Computed values

monoclinic Ga₂InP₃ [Cc]; HSE06; computed band gap E_g 2.19 eV
trigonal Cl₈Cr₃In₂ [P3̄m1]; r²SCAN+rVV10 (remark: the magnetic order is undecided); magnetic moment per atom 0.92 Bohr magnetons per atom
tetragonal GeNb₃ (110) [P4₂/n]; r2SCAN; vacuum work function 3.69 eV
monoclinic Si₂W (151̄) [C2/m]; PBEsol; E_surf 2.26 J/m2
tetragonal ordered Ba₀.₅Sr₀.₅Ca₂Ru₄Si₄ [P4/mmm]; r2SCAN; crystal density 5.45 g/cm3; decomposition energy (negative if stable) 21 meV atom⁻¹; cohesive energy 5.25 eV/atom; DOS(E_F) 0.41 per eV per atom
triclinic Ag₁₁O₁₆V₄ [P1]; r²SCAN+U; atomic volume 14.7 Å^3/atom
monoclinic Ca₅Li₈MgN₁₂Si₄ [P2/m], gap: HSE06, wavelength: 589, thickness: 500; an independent-particle absorption spectrum (r²SCAN, shifted to HSE06's gap); computed absorption onset relative to the band gap 0.36 eV; RI at 589 nm 2.12; birefringence at 589 nm 0.055
tetragonal AlMn₄Sb₄ [I4/m]; r2SCAN; magnetic moment per atom 1.67 Bohr magnetons per atom